DFT results

DFT (r2SCAN) predicts that monoclinic Fe3LiNa2O6 (C2/m) has a volume of 10 Å³/atom.
DFT-PBEsol gives Ta2TiSi2C5 (P3m1) an E_f of 0.0 eV per atom.
DSH+SOC gives tetragonal Ca4RbKCs2Sb4 (I4mm) a calculated energy band gap of 2.5 eV.
hybrid DFT (HSE06) predicts that rhombohedral Ba3Sb2O8 (R-3m) has a calculated minimum direct band gap of 4.666 eV.
MACE-MPA-0 (machine-learned potential) gives Ba4PN (P2/m) a volume of 42 Å³/atom.
DFT-PBEsol predicts that cubic CdCu2Mg (Fm-3m) has an E_f of 0.0 eV per atom.
DFT (LDA) predicts that triclinic Ga2Li2SeSTe2 (P1) has an E_f of -0.8 eV per atom.
DFT (r2SCAN) gives orthorhombic AgLaCaSeTe2 (Cmcm) (fixed SrLaAgSeTe2 cell) (remark: without LO-TO splitting) a highest phonon wavenumber at q = 0 (without LO–TO splitting) of 153 cm-1.